DFT results

Compound & Space group & Method & Result \\
\hline
IrPdTeO$_{6}$ & P$\bar{3}$1c & r2SCAN meta-GGA & V$_{zz}$(Ir) -8.83 ×10²¹ V/m²; η of the EFG at Ir 0.01; magnitude of C$_{Q}$(Ir) 174 MHz; highest ν$_{NQR}$(Ir) 87.1 MHz \\
AuPtTe$_{4}$ & C2/m & r2SCAN+rVV10 & V$_{zz}$(Pt) 5.25 ×10²¹ V/m²; η of the EFG at Pt 0.03; V$_{zz}$(Au) -11.2 ×10²¹ V/m²; η of the EFG at Au 0.21; magnitude of C$_{Q}$(Au) 148 MHz; highest ν$_{NQR}$(Au) 74.6 MHz \\
SnPtNi$_{14}$ & Amm2 & r2SCAN meta-GGA & V$_{zz}$(Pt) -8.56 ×10²¹ V/m²; η of the EFG at Pt 0.52 \\
Sn$_{3}$AuRh$_{4}$Sr$_{2}$ & P$\bar{4}$m2 & r2SCAN meta-GGA & V$_{zz}$(Au) 0.76 ×10²¹ V/m²; η of the EFG at Au 0.00 \\
Al$_{2}$Pt$_{2}$CoFeHf$_{2}$ & P$\bar{4}$m2 & r2SCAN meta-GGA & V$_{zz}$(Hf) -2.57 ×10²¹ V/m²; η of the EFG at Hf 0.78; magnitude of C$_{Q}$(Hf) 209 MHz; highest ν$_{NQR}$(Hf) 41.9 MHz; η of the EFG at Co 0.84 \\
Ga$_{2}$IrNiFe$_{2}$Mn$_{2}$ & P$\bar{4}$m2 & r2SCAN meta-GGA & V$_{zz}$(Ir) -4.72 ×10²¹ V/m²; η of the EFG at Ir 0.12; magnitude of C$_{Q}$(Ir) 93.1 MHz; highest ν$_{NQR}$(Ir) 46.7 MHz \\
hollandite Ir$_{4}$KO$_{8}$ & I4/m & r2SCAN meta-GGA & V$_{zz}$(Ir) 11.1 ×10²¹ V/m²; η of the EFG at Ir 0.92; magnitude of C$_{Q}$(Ir) 220 MHz; highest ν$_{NQR}$(Ir) 124 MHz \\
AuBa$_{2}$F$_{6}$ & Cmce & r2SCAN meta-GGA & V$_{zz}$(Au) 5.84 ×10²¹ V/m²; η of the EFG at Au 0.57 \\
GaAuNi$_{2}$ & P4/mmm & r2SCAN meta-GGA & V$_{zz}$(Au) -16.6 ×10²¹ V/m²; η of the EFG at Au 0.00 \\
BaRhAuSb2 & P4/nmm & r2SCAN+rVV10 & V$_{zz}$(Au) -9.04 ×10²¹ V/m²; η of the EFG at Au 0.00; magnitude of C$_{Q}$(Au) 120 MHz; highest ν$_{NQR}$(Au) 59.8 MHz \\
rhombohedral perovskite TiHgO$_{3}$ & R$\bar{3}$c & r2SCAN meta-GGA & V$_{zz}$(Hg) 28.9 ×10²¹ V/m²; η of the EFG at Hg 0.00; magnitude of C$_{Q}$(Hg) 270 MHz; highest ν$_{NQR}$(Hg) 135 MHz \\
InPt$_{2}$Hf$_{2}$ & P4/mbm & r2SCAN meta-GGA & V$_{zz}$(Hf) 24.2 ×10²¹ V/m²; η of the EFG at Hf 0.35; magnitude of C$_{Q}$(Hf) 1973 MHz; highest ν$_{NQR}$(Hf) 418 MHz; V$_{zz}$(Pt) 20.9 ×10²¹ V/m²; η of the EFG at Pt 0.93 \\
Hf2IrIn & P4/mmm & r2SCAN meta-GGA & V$_{zz}$(Hf) 4.01 ×10²¹ V/m²; magnitude of C$_{Q}$(Hf) 327 MHz; highest ν$_{NQR}$(Hf) 70.1 MHz; V$_{zz}$(Ir) -22.3 ×10²¹ V/m²; η of the EFG at Ir 0.00 \\
GaAuPd$_{3}$ & P$\bar{1}$ & r2SCAN meta-GGA & V$_{zz}$(Au) 7.22 ×10²¹ V/m²; η of the EFG at Au 0.97; magnitude of C$_{Q}$(Au) 95.5 MHz; highest ν$_{NQR}$(Au) 54.7 MHz \\
Ga$_{3}$PtRu$_{2}$Sc$_{3}$ & P$\bar{6}$2m & r2SCAN meta-GGA & V$_{zz}$(Pt) 25.6 ×10²¹ V/m²; η of the EFG at Pt 0.00 \\
IrCa$_{3}$Sr$_{6}$ & Cmcm & r2SCAN meta-GGA & V$_{zz}$(Ir) -3.80 ×10²¹ V/m²; η of the EFG at Ir 0.26; magnitude of C$_{Q}$(Ir) 75.0 MHz; highest ν$_{NQR}$(Ir) 37.9 MHz \\